{"compound": "tetragonal (P42/nmc) Hf0.25Zr0.75O2 with Sc on 6.25% of the cation sites and compensating vacancies on 1.56% of the O sites", "system": "stress-free, one quasi-random Zr23Hf7Sc2O63 cell", "method": "HSE06", "remark": "the same calculation in r2SCAN+rVV10 missed its lab check", "tr(ε^S)/3 (static, relative)": 50.1, "lowest principal clamped static permittivity ε^S": 19.3, "intermediate principal static dielectric constant at constant strain": 65.4, "highest principal static relative permittivity at constant strain": 65.7}
{"compound": "cleavage of the Ga–O bond by HF in water for the GaF2(H2O)-OGa(OH)2(H2O) cluster model of Ga2O3", "system": "extra explicit waters: 3, etchant: 1 M, path: new group binds to the metal first", "method": "B3LYP-D4/C-PCM", "remark": "this method missed its lab check; the metal has fewer neighbors than in many solids, so may react far more easily than its film; the metal may hold too few waters; ωB97M-V's barriers on metals are below measured ones; forms with a further bridge, which can be much lower, were left out", "free-energy increase ΔG at 25 °C between the two states identified by ωB97M-V as setting the barrier [kJ/mol]": 25.9}
{"compound": "clean h-La2O3(0001) surface", "system": "N atom (in C6H18HfN3; bonded to 2 C and Hf, and to La of the surface) of the adsorbed product of the step Hf(NMe2)4 → Hf(NMe2)3* + NMe2*, at a coverage of 0.83/nm²", "method": "HSE06 ΔSCF on r2SCAN+rVV10 geometries", "remark": "its lab check passed, but had no case like this; the product may have lower forms; a little less sure, as it converged slowly", "N 1s BE (vs. E_vac of the adsorbate-free surface, one-point calibration to experiment) [eV]": 402.14}
{"compound": "In0.5Ga0.5P(001)-(2×2), H-covered", "system": "reaction In(CH3)3(g) + H* → In(CH3)2* + CH4(g) (exchange with a surface group; the molecule's C atom bonds to the surface group's H atom, and the rest of the molecule stays on the surface) at a surface P atom, 1 H/dimer, cell area 1.28 nm²", "method": "r2SCAN+rVV10", "remark": "one random arrangement of the alloy", "transition-state interatomic distance of the C–H bond made in the reaction [Å]": 1.54, "TS bond length of the In–C bond that is cleaved [Å]": 2.36, "TS bond length of the P–H bond that is cleaved [Å]": 1.64, "lower bound on ν_imag at the transition state [cm⁻¹]": 941}
{"compound": "InF3 in its bulk form", "space_group": "R-3c", "system": "etch reaction InF3(s) + CH4(g) → InF2(CH3)(g) + HF(g)", "method": "HSE06-D3(BJ)//r2SCAN+rVV10", "remark": "only r2SCAN+rVV10 has a lab check's verdict", "overall energy of reaction per atom etched [eV]": 3.62}
{"compound": "bond-breaking step that turns adsorbed Ti(NH2)Br4 into adsorbed Ti(NH2)Br3 plus bromine adatom on N/Ti-terminated TiN(100)", "method": "r2SCAN+rVV10//rev-vdW-DF2", "remark": "the same calculation in rev-vdW-DF2 missed its lab check", "activation energy (E_a) relative to the adsorbed reactant state [eV]": 0.53}
{"compound": "amorphous Al2O3 with 7.2 OH/nm²", "system": "reaction WF6 → WF5* + F*, cell footprint 1.11 nm²", "method": "r2SCAN+rVV10", "remark": "not checked against measurements; one patch of a glass that a learned potential made; other bonds change too; the slab has a lower form", "ΔE_rxn (separated reactants → adsorbed products) [eV]": -1.61}
{"compound": "non-crystalline InGaZnO4 formed by cooling at 270 kelvin per picosecond", "system": "O atom (neighbours In at 2.05 Å (which has 5 O), Zn at 2.09 Å (5 O), In at 2.11 Å (5 O), In at 2.45 Å (6 O)), quenched sample no. 6, free of defects", "method": "r2SCAN", "remark": "not checked against measurements; a learned potential made the glass", "O 1s XPS binding energy shift (initial-state approximation) referenced to the mean of all O sites in the defect-free film [eV]": -0.27}